Calculated properties

Task: estimate the GGA-PBEsol result for rocksalt NTh.
Answer: E_f -1.69 eV per atom
In experiments on it, the formation enthalpy is -391.2 kJ/mol (298 K).

Q: What does r²SCAN give for GeWO5 (Cm) (remark: doubtful: it includes the strain energy of another functional's geometry)?
A: The E_f is -1.88 eV per atom.